{"formula": "CsCl-type CoFe", "xc": "GGA-PBE", "magnetic moment [μB per atom]": 2.27, "measured": "saturation moment per atom 2.42 μB (ordered alloy)"}
{"formula": "Ca2SnO4", "sg": "Pbam, no. 55", "case": "(010) facet, 4.8-Å-thick slab", "xc": "GGA-PBE", "electron affinity [eV]": 2.24}
{"formula": "InCu3O2", "sg": "R-3m, no. 166", "xc": "SevenNet-l3i5 (machine-learned potential)", "lowest optical phonon at the zone centre (negative if imaginary) [cm⁻¹]": 44.73}
{"formula": "CdZn5S2O4", "sg": "P3m1, no. 156", "xc": "DFT-LDA", "remark": "doubtful", "elastic constant C44 [GPa]": 25.33, "Poisson's ratio (Hill average)": 0.370, "longitudinal speed of sound in a polycrystal [km/s]": 5.368, "transverse speed of sound in a polycrystal [km/s]": 2.436, "elastic Debye temperature [K]": 337.3}
{"formula": "B4N3P", "sg": "Cm", "case": "(010) surface, 4.1 Å film", "xc": "GGA-PBEsol", "remark": "doubtful: the gap is so narrow that the bands may be crossed or inverted", "theoretical smallest direct gap [eV]": 0.024}
{"formula": "Cs2S3", "sg": "Cmc21, no. 36", "case": "(100) facet, 7.6-Å-thick slab", "xc": "PBE0@PBE", "electron affinity [eV]": 1.74}
{"formula": "InAlN2", "sg": "Pmn21", "xc": "DFT-LDA", "density [g/cm³]": 5.656, "mean distance to the nearest neighbour [Å]": 1.935, "lattice constant a [Å]": 3.271, "lattice constant b [Å]": 5.801, "lattice constant c [Å]": 5.255, "mean distance from Al to its 4 nearest neighbours [Å]": 1.915}
{"formula": "CSi7", "sg": "Amm2", "case": "neutral Si-on-C antisite, 32-atom cell", "xc": "revPBE", "density of states within about 0.4 eV of the Fermi level [states/eV per atom]": 0.080}